Computed values

| Formula | Symmetry | Case | Method | Remark | Result |
|---|---|---|---|---|---|
| InGaZnO4 | P2/m, #10 | tin at the indium position complexed with a missing gallium atom, Ga and Zn ordered in rows, charge -1, spin 1/2, on the In site with 6 O at a mean 2.19 Å, about C1 symmetry, nucleus: Zn with 4 O at 1.94 to 2.00 Å, 1.97 Å from the atom with the most spin | DD-PBE0 on HSE06 geometries | the sign means little, as η is near 1 | zinc-67 nuclear quadrupole coupling constant (NQCC) 10.9 MHz |
| ZnO | - | tin at the zinc position complexed with a missing zinc atom, charge +2, spin 1, about Cs symmetry, nucleus: Zn with 4 O at 1.94 to 2.01 Å, 2.01 Å from the atom with the most spin, mean of 2 alike | DFT-HSE06 | - | zinc-67 nuclear quadrupole coupling constant (NQCC) 18.3 MHz; η_EFG 0.23; ∫(ρ↑ − ρ↓) dV over the atom's Voronoi cell 0.006 electrons; s-projected spin magnetization within the atom's PAW sphere -0.005 electrons; net p-electron spin within the atom's projector augmented-wave sphere -0.006 electrons; d-orbital spin population in the atom's PAW sphere 0.017 electrons |